First-principles data

Task: estimate the optB88-vdW//rev-vdW-DF2 result for the reaction NiCp(NO)* → Ni(NO)* + (Cp)* on Ni-terminated δ-Ni2Si(100) (axes b < a < c) precovered with 5.7 CH3 per nm² (1.05 nm² cell) (remark: the same calculation in rev-vdW-DF2 missed its lab check on clean surfaces' barriers; the layer rearranges into a higher form than its reference, and a lower one may exist; the clean surface was searched harder than the layer; it binds differently on the clean surface).
Answer: TS energy shift, covered minus clean surface, gas-referenced 1.65 eV

Q: What does optB88-vdW//rev-vdW-DF2 give for the reaction CH3OH* → CH2OH* + H* on Ru(0001) precovered with 2.9 tmm per nm² (1.02 nm² cell, tmm: trimethylenemethane) (remark: the same calculation in rev-vdW-DF2 missed its lab check on clean surfaces' barriers; it binds differently on the clean surface)?
A: The TS energy shift, covered minus clean surface, gas-referenced is 0.66 eV.

Q: What does rev-vdW-DF2 give for the splitting of surface-bound SiHCl₃ into adsorbed SiHCl₂ and one chlorine adatom on the silicon-terminated (112) face of tetragonal WSi₂ precovered with 12.9 oxygen atoms per square nanometer (simulation cell of 1.24 nm² in the surface plane) (remark: this method missed its lab check on clean surfaces' barriers; the surface itself rearranges; may include a further rebuilding of the surface; the barrier may be too low, as DFT didn't follow the whole path; it binds differently on the clean surface)?
A: The TS energy shift, covered minus clean surface, gas-referenced is 0.76 eV.

Q: What does rev-vdW-DF2 give for the reaction H2O2* → 2 OH* on Ir(111) precovered with 1.9 hfac per nm² (1.61 nm² cell, hfac: hexafluoroacetylacetonate) (remark: this method missed its lab check on clean surfaces' barriers; the saddle has no imaginary mode on a rigid slab; the saddle is mainly another motion than the bond's breaking; the clean surface's cell may differ in width)?
A: The TS energy shift, covered minus clean surface, gas-referenced is -0.29 eV.